Compound; Case; Functional; Calculated band gap [eV]
L10 VRh; P = 9 GPa; SCAN; 0.00